Computed values

Mo3Al (Pm-3n), interstitial H, another low site, H next to 3 Mo and 1 Al, 1.70 Å from the nearest ideal Mo site by r2SCAN (remark: not checked against measurements) → energy relative to the most stable r2SCAN site (H with 3 Mo and 1 Al neighbors) excluding zero-point energy 0.17 eV
Ti₂N (dititanium nitride) (P4₂/mnm), Cᵢ, another low site, C takes a site of N and pushes that atom out, C next to 6 Ti and 1 N, host N displaced off the lattice sites, 0.13 Å from the nearest ideal N site by r2SCAN (remark: not checked against measurements; the lowest interstitial has a host atom off its site, which may take a high barrier to reach) → relative energy (above r2SCAN's most stable site, which has C next to 6 Ti, host N displaced off the lattice sites; without zero-point energy) 0.05 eV
TiSi2 (Fddd), interstitial O, another low site, O next to 2 Si, 1.26 Å from the nearest ideal Si site by RPBE on rescaled r2SCAN geometries (remark: not checked against measurements) → energy relative to the most stable r2SCAN site (O with 2 Si and 1 Ti neighbors) excluding zero-point energy 0.07 eV
Al₃Ru₂ (I4/mmm), Oᵢ, another low site, O next to 2 Al and 4 Ru, 1.54 Å from the nearest ideal Al site by RPBE on rescaled r2SCAN geometries (remark: not checked against measurements) → energy relative to the most stable r2SCAN site (O with 3 Al and 1 Ru neighbors) excluding zero-point energy 0.32 eV
AlTiN₂ (I4₁/amd), Hᵢ, another low site, H next to 1 N, 0.90 Å from the nearest ideal N site by r2SCAN+rVV10 on rescaled r2SCAN geometries (remark: not checked against measurements) → relative energy (above r2SCAN's most stable site, which has H next to 2 Ti and 4 N and 2 Al; without zero-point energy) 0.12 eV
Cu (copper) (Fm-3m), Pᵢ, another low site, P next to 7 Cu, 1.56 Å from the nearest ideal Cu site by r2SCAN (remark: not checked against measurements) → relative energy (above r2SCAN's most stable site, which has P next to 6 Cu, host Cu displaced off the lattice sites; without zero-point energy) 0.04 eV
Ni3Al (Pm-3m), interstitial Cl, another low site, Cl next to 6 Ni, host Ni displaced off the lattice sites, 1.21 Å from the nearest ideal Ni site by r2SCAN (remark: not checked against measurements; run without spin, though r2SCAN would give the crystal moments; the small cell strains the interstitial, raising its energy) → energy relative to the most stable r2SCAN site (Cl with 6 Ni neighbors) excluding zero-point energy 0.00 eV
TiN (titanium nitride) (Fm-3m), Arᵢ, another low site, Ar takes a site of N and pushes that atom out, Ar next to 4 N and 6 Ti, host N displaced off the lattice sites, 0.55 Å from the nearest ideal N site by RPBE on rescaled r2SCAN geometries (remark: not checked against measurements; the small cell strains the interstitial, raising its energy) → relative energy (above r2SCAN's most stable site, which has Ar next to 6 N and 6 Ti, host N displaced off the lattice sites; without zero-point energy) 0.21 eV
Al3Sc (Pm-3m), interstitial H, another low site, H next to 3 Al and 1 Sc, 1.72 Å from the nearest ideal Al site by RPBE on rescaled r2SCAN geometries (remark: not checked against measurements) → energy relative to the most stable r2SCAN site (H with 2 Al and 2 Sc neighbors) excluding zero-point energy 0.00 eV
Pd₂Si (palladium silicide) (P-62m), Hᵢ, another low site, H next to 3 Pd and 1 Si, 1.66 Å from the nearest ideal Pd site by r2SCAN+rVV10 on rescaled r2SCAN geometries (remark: not checked against measurements) → energy relative to the most stable r2SCAN site (H with 4 Pd neighbors) excluding zero-point energy 0.03 eV
AlTi₂N (P6₃/mmc), Hᵢ, another low site, H next to 3 Al and 2 Ti, 1.72 Å from the nearest ideal Al site by RPBE on rescaled r2SCAN geometries (remark: not checked against measurements) → energy relative to the most stable r2SCAN site (H with 1 Al and 3 Ti neighbors) excluding zero-point energy 0.13 eV
RhSi (rhodium silicide) (Pnma), Oᵢ, another low site, O next to 1 Si and 3 Rh, 1.20 Å from the nearest ideal Si site by r2SCAN+rVV10 on rescaled r2SCAN geometries (remark: not checked against measurements) → energy relative to the most stable r2SCAN site (O with 3 Si and 1 Rh neighbors) excluding zero-point energy 0.16 eV
TiAl₃ (titanium trialuminide) (I4/mmm), Hᵢ, another low site, H next to 3 Al and 2 Ti, 1.72 Å from the nearest ideal Al site by RPBE on rescaled r2SCAN geometries (remark: not checked against measurements) → energy relative to the most stable r2SCAN site (H with 1 Ti and 4 Al neighbors) excluding zero-point energy 0.20 eV
NiAl (Pm-3m), interstitial N, another low site, N next to 2 Al and 4 Ni, 1.43 Å from the nearest ideal Al site by r2SCAN (remark: not checked against measurements) → energy relative to the most stable r2SCAN site (N with 2 Ni and 4 Al neighbors) excluding zero-point energy 0.10 eV